Simulation summary

crystal; space group; theory; remark; ΔH_f [eV atom⁻¹]
Nb5Ge; Cmmm; BLYP; doubtful: it includes the strain energy of another functional's geometry; -0.06
half-Heusler PtScSb; -; MACE-MPA-0 (machine-learned potential); -; -1.18
ordered Cs1.5Rb0.5Se; P-4m2; GGA-PBEsol; -; -1.08
PdSiTe; F-43m; r2SCAN-L; -; 0.06
D019 GaTi3; -; AM05; doubtful: it includes the strain energy of another functional's geometry; -0.36
Rb2SCl4I2; I4/mmm; r2SCAN meta-GGA; -; -1.09
K4OBrI; I4mm; SevenNet-0 (machine-learned potential); -; -1.48
ordered Ba0.8Sr0.2Te; R-3m; rev-vdW-DF2; -; -1.82
Co2Fe2MnSc; Imm2; MACE-MPA-0 (machine-learned potential); -; -0.13
InSc4YN6; P3m1; r2SCAN meta-GGA; -; -1.74
Al3NPAs; P3m1; optB88-vdW; doubtful: it includes the strain energy of another functional's geometry; -0.70
CuAu2PS4; I-4; GGA-PBEsol; -; -0.10
VNa3S2Se2; Cmm2; r2SCAN meta-GGA; -; -1.12
La2NCl; R-3m; GGA-PBEsol; -; -1.73
ZnRh4Mg2Si; P4/mmm; MACE-MPA-0 (machine-learned potential); -; -0.65
SrCuSi; P4/nmm; r2SCAN meta-GGA; -; -0.35
TaAlBa2O6; Fm-3m; GGA-PBEsol; -; -3.16
Al5Ni4Cu; P4/mmm; HSE06 hybrid DFT; -; -0.63
VTa3Zn6O16; Cm; GGA-PBEsol; -; -2.08
WSrCd2O6; C2/m; HSE06 hybrid DFT; -; -1.89
ZnZr; P4/mmm; DFT-LDA; -; -0.31
Ga4As2BiP; I-4; PET-OMAD-S (machine-learned potential); -; -0.20
Cd2Sn2As3Sb; C2; MS2; doubtful: it includes the strain energy of another functional's geometry; -0.07
NiYGe; P4/nmm; HSE06 hybrid DFT; doubtful: it includes the strain energy of another functional's geometry; -0.81